{"compound": "Zn2SeO3", "space_group": "Pn-3m", "method": "LDA", "remark": "doubtful: the cell and its end members may not have kept one structure", "energy of mixing ΔE_mix (reference states: ZnO₂ and ZnSe₂, both in space group Fm3̄m) [meV atom⁻¹]": 211.0}
{"compound": "O3 Se5 Zn4", "space_group": "P4̄3m, #215", "method": "LDA", "remark": "doubtful: the cell and its end members may not have kept one structure", "energy of mixing ΔE_mix (reference states: ZnO₂ and ZnSe₂, both in space group Fm3̄m) [meV atom⁻¹]": 180.0}
{"compound": "Zn2Se3O", "space_group": "Pn-3m", "method": "LDA", "remark": "doubtful: the cell and its end members may not have kept one structure", "energy of mixing ΔE_mix (reference states: ZnO₂ and ZnSe₂, both in space group Fm3̄m) [meV atom⁻¹]": 165.8}